anhydrous magnesium chloride, 2D sheet; evGW0@r2SCAN (remark: doubtful); calculated bandgap: 10.3 eV
As₃In₇Sb₄ (R3, No. 146); PET-MAD-S 1.6 (machine-learned potential); bulk modulus: 48 GPa
VPdAu (Pmmm), -1% uniaxial strain along [001]; PET-OMat-S (machine-learned potential); volume: 15 Å³ per atom
C₃H₆N₈ (P1̄, No. 2), -1% equibiaxial strain in (001); HISS (remark: doubtful); orientationally averaged effective hole mass (harmonic average): 2.493 m_e